First-principles data

[PBE] ordered PbZr₀.₅Ti₀.₅O₃ (No. 99): hole mass (harmonic mean over directions) = 0.571 m_e
[PBEsol] ordered NaTa₀.₅Nb₀.₅O₃ (No. 123) (remark: doubtful): hole mass (harmonic mean over directions) = 1.634 m_e